First-principles data

- Ni9CeSi2 (space group I41/amd), neutral Si_Ni center (10-fold site), 24 atoms per supercell, pure elements as reference: DFT-HSE06 (remark: doubtful: it includes the strain energy of another functional's geometry) formation energy E_f -1.01 eV
- CrRbCl3 (space group C2/c): r2SCAN+rVV10 (remark: not the ground state) net spin moment 0.80 Bohr magnetons per atom
- Rh3Cr (space group Pm-3m): r2SCAN+rVV10 volume per atom 13.4 Å³ per atom
- Au3SrGe (space group C2/m): AM05 (remark: doubtful: the average over energy may be far from the value at the Fermi level itself, and can even change the other way) N(E) within ~0.4 eV of EF 0.371 states/eV per atom
- IrCuAl2 (space group Fm-3m), Ga substituting for Al, 1 in 16: PET-OMat-S (machine-learned potential) energy of substitution 0.86 eV
- Cs2SnZn2Te4 (space group C2/m): N12-SX calculated energy gap 0.98 eV
- Pt4HfS4Se6 (space group C2/m): N12 (remark: doubtful: it includes the strain energy of another functional's geometry) E_form -0.53 eV/atom
- Mg4K2Cs2SbAs3 (space group I4mm): DFT-PBEsol speed of sound (longitudinal, polycrystalline) 3.325 km/s, polycrystalline shear wave velocity 1.957 km/s, elastic-constant Debye temperature TD 207.7 K
- AlTi8 (space group I4/mmm), (0 0 1) slab, 7.9 Å thick film: HSE03 calculated energy gap 0.00 eV
- NbBaP2O8 (space group P-3m1): SevenNet-0 (machine-learned potential) E_form -2.57 eV/atom
- Ni2RhIr (space group I-4m2), (1 0 0) slab, 5.4 Å thick film: DFT-PBEsol γ_surf 2.92 J/m^2
- Pd3In2S2 (space group R-3m), Se substituting for S, 1 in 8: DFT-PBEsol N(E) within ~0.4 eV of EF 0.429 states/eV per atom
- Hf4CN (space group I41md): DFT-HSE06 N(E) within ~0.4 eV of EF 0.356 states/eV per atom
- SrRaBr4 (space group R-3m), neutral Sr_i center, 24 atoms per supercell, pure elements as reference: DFT-PBEsol formation energy E_f 1.56 eV
- CuKS (space group Pnma), (0 0 1) slab, 6.2 Å thick film: r2SCAN+D3(BJ)-ATM γ_surf 0.27 J/m^2
- Co3Rh (space group Pm-3m): DFT-PBEsol elastic-constant Debye temperature TD 487.9 K
- Ga3InPAs3 (space group P3m1), S_P center, 1 in every 4 substituted: DFT-r2SCAN energy of substitution 0.33 eV
- K2CdSnS4 (space group C2), (100) surface, 17.7 Å film: DFT-HSE06 calculated energy gap 2.89 eV [measured: bulk K2CdSnS4 (monoclinic): band gap 2.2 eV]
- FeLiO3 (space group P1), Mn_Fe center (site 2 of 2), 1 in every 6 substituted: DFT-r2SCAN (remark: not the ground state) unit-cell edge length a 4.766 Å, unit cell dimension b 4.825 Å, cell length c 5.125 Å, average distance from the dopant site to its 6 nearest neighbors 1.853 Å, change in cell volume per atom 0.946 %
- PdBa6N (space group C2/m), neutral H_i center, supercell of 32 atoms: DFT-HSE06 N(E) within ~0.4 eV of EF 0.764 states/eV per atom
- Hf2In (space group P21/m): DFT-r2SCAN compression modulus 110 GPa
- iron trigallide (space group P42/mnm), Ru_Fe center, 1 in every 8 substituted: DFT-r2SCAN calculated width of the largest electronic gap close to EF 0.555 eV, calculated highest occupied to lowest unoccupied eigenvalue gap 0.555 eV
- D022 titanium trialuminide (space group I4/mmm), Sb_Al center (site 1 of 2), 1 in every 27 substituted: DFT-PBEsol N(E) within ~0.4 eV of EF 0.397 states/eV per atom
- Pb5SSe2Te2 (space group Immm): PET-OMat-S (machine-learned potential) softest optical mode frequency at q = 0 (negative if unstable) -64.27 cm⁻¹
- Ga2Ti2Hf (space group P4/mbm), (1 0 0) slab, 14.4 Å thick film: SG4 electron work function 3.88 eV
- Y2CN2O2 (space group P63/mmc), B substituting for C, 1 in 6: optB88-vdW (remark: doubtful: it includes the strain energy of another functional's geometry) energy of substitution 0.45 eV
- PdPtNi2GeTi (space group P4mm): DFT-r2SCAN ΔE_mix vs. P4mm Pd2Ni2GeTi and P4mm Pt2Ni2GeTi 26.62 meV atom⁻¹
- Al3CuNiPdZr3 (space group P-6): DFT-r2SCAN unit-cell edge length a 6.654 Å, cell length c 3.912 Å, density ρ 6.456 g/cc, mean nearest-neighbour (NN) spacing 2.600 Å, avg. distance from Zr to its 11 NNs 2.938 Å
- stishovite (SiO2) (space group P42/mnm), Na substituting for Si, 1 in 16: DFT-PBEsol (remark: doubtful: the moment doesn't fit the electron count, so bands are partly filled on this k-mesh) net μ_spin per cell 1.727 μ_B, maximum local spin moment 0.194 μ_B
- ZnGaSnSb3 (space group Imm2), (100) surface, 8.8 Å film: rev-vdW-DF2 N(E) within ~0.2 eV of EF 0.271 states/eV per atom
- TiLi2K2Se4 (space group C222): DFT-PBEsol calculated energy gap 1.65 eV
- CdHg2Se2Te (space group Cmc21), (100) surface, 19.8 Å film: DFT-r2SCAN mean nearest-neighbour (NN) spacing 2.669 Å, extent of the slab's atomic coordinates along the surface normal 18.04 Å, minimum nearest-neighbour distance 2.561 Å